Compound	Case	Method	Remark	In 1s binding energy shift in the initial-state approximation, relative to the In mean in the pristine film [eV]	Initial-state ΔBE(In 1s) vs. the same atom without the defect [eV]
amorphous InGaZnO₄ with a low mass density of 5.24 g cm⁻³	In atom (with a share of the trapped electrons; neighbours O at 2.06, 2.09 and 2.25 Å; nearest metal In at 2.76 Å; 2.13 Å from the defect) at an O vacancy holding one H (charge -1; as H on metal; the missing O was bonded to 2 In and 2 Zn; nearest metals In at 1.5 Å, In at 2.1 Å, Zn at 2.5 Å, Zn at 2.6 Å and Ga at 3.9 Å)	r2SCAN meta-GGA	not checked against measurements; a learned potential made the glass; metals trap two of the electrons, and in HSE06 such forms are almost never as stable as charge +1; without the cell's charged background, about 0.2 eV higher per unit of positive charge; with the core hole its sign may differ	0.61	-0.51